{"compound": "RbMgAgTe₂", "space_group": "I4̄m2, No. 119", "method": "r2SCAN0", "computed min. direct gap [eV]": 3.347}
{"compound": "WAl₅", "space_group": "R32, No. 155", "system": "+3.6% uniaxial strain along [1-100], other dimensions held", "method": "HISS", "remark": "without LO-TO splitting", "top zone-centre optical mode [cm^-1]": 406}
{"compound": "Mg₂Cd₂STe₃", "space_group": "Cm, No. 8", "system": "at 1.5 GPa", "method": "r²SCAN", "total (electronic + ionic) dielectric constant": 8}
{"compound": "MnRu₄Ga₃", "space_group": "R3̄m, No. 166", "method": "PBEsol", "remark": "not the ground state", "transverse acoustic velocity v_T in polycrystalline form [km s⁻¹]": 3.253, "θ_D from the mean sound velocity [K]": 458.0}
{"compound": "NaInS₂", "space_group": "P3̄m1, No. 164", "method": "HSE06", "computed bandgap [eV]": 3.0, "lab value": "NaInS2 (R-3m): band gap 2.3 eV"}
{"compound": "TeSe3O", "space_group": "P1", "system": "-2% biaxial strain in the (010) plane", "method": "PBEsol", "E_strain [meV atom⁻¹]": 2.265, "mean in-plane stress σ_∥ (positive = tensile) [GPa]": -0.834}
{"compound": "SrSnSe2", "space_group": "Cm", "method": "HSEsol", "computed bandgap [eV]": 0.8}
{"compound": "Zn₃GaAlSe₆", "space_group": "R3m, No. 160", "method": "LDA", "volume per atom [Å³ per atom]": 22}